First-principles data

With vdW-DF-C09, we obtain for monoclinic Y₂Sc₂AlInN₆ in Cm (remark: doubtful: it includes the strain energy of another functional's geometry) a mixing enthalpy with respect to C2/m Y₂Sc₃InN₆ and C2/m Y₂Al₃InN₆ of 36.29 meV atom⁻¹.